DFT results

Compound  Symmetry  Theory  Cell volume per atom [Å³ per atom]
Ba3GaO  Pm-3m  HSE06  32.1